Calculated properties

PBE+D3(BJ) run on Zn₂AsBr (R3m), 2D slab, 1L finished: energy of cleavage = 0.30 J m⁻²
MACE-MPA-0 (machine-learned potential) run on BaAg2TiSe4 (I222), (010) surface, 7.5 Å film finished: surface energy σ = 0.12 J m⁻²
PBE run on Hf₂Zr₃Pb (P-6m2), neutral lead vacancy, 24 atoms per supercell finished: electronic density of states near the Fermi level (within about 0.4 eV) = 0.997 states/eV per atom
MACE-MPA-0 (machine-learned potential) run on Cd5ZnS3Se3 (P3m1), Cl substituting for S (next to 4 Cd), 1 in 9 finished: substitution energy E_sub = -0.08 eV
LDA run on (010)-oriented GaAl₃As₄ surface (Cm), 4.0 Å thick finished: surface energy σ = 0.71 J m⁻²
PBE+D3 run on (11-20)-oriented CuPt-ordered GaAlAs₂ surface, 10.1 Å thick finished: valence band maximum below the vacuum level = 5.12 eV
PBEsol run on CaAg, (001) slab, approximately 14 Å thick, with Zn on the outermost Ag sites finished: work function φ = 3.12 eV
PET-OMat-S (machine-learned potential) run on Ag₂CuSn (Pmm2) finished: G_VRH = 19.57 GPa, VRH-averaged elastic modulus E = 54.33 GPa
WC run on SrAl₄ (I4/mmm), barium replacing strontium, 1 out of 5 finished: electronic density of states near the Fermi level (within about 0.4 eV) = 0.298 states/eV per atom
PBE0@PBE run on (11-20)-oriented Mg₃ZnO₄ surface (P3m1), 6.4 Å thick finished: CBM depth below vacuum = 2.33 eV
PBE run on V2CSi (R-3m) finished: electronic density of states near the Fermi level (within about 0.2 eV) = 0.960 states/eV per atom, mean Fermi velocity ⟨vF⟩ = 2.879 10⁵ m/s
PBEsol run on Cd₃SeTe₂ (P3m1), chlorine replacing selenium (site 1 of 2), 1 out of 6 (remark: doubtful: the moment doesn't fit the electron count, so bands are partly filled on this k-mesh) finished: net spin magnetisation per cell = 0.545 μB, largest single-site spin moment (m_max) = 0.031 μB
SevenNet-l3i5 (machine-learned potential) run on (100)-oriented Ti₂Ni₂GeSi surface (Pmn2₁), 5.5 Å thick finished: surface energy σ = 1.92 J m⁻²
PET-OMAD-S (machine-learned potential) run on Si2CGe (P3m1), B substituting for C (site 1 of 2), 1 in 8 finished: substitution energy E_sub = -0.53 eV
PBEsol run on 2H-AlP, silicon replacing phosphorus, 1 out of 18 finished: unit-cell parameter a = 3.863 Å, length of lattice vector c = 6.381 Å, mean dopant–neighbour distance over the 4 closest atoms = 2.424 Å, relative change in volume per atom = 0.693 %
PBEsol run on (010)-oriented Ca₂SnO₄ surface (Pbam), 4.8 Å thick finished: CBM depth below vacuum = 2.29 eV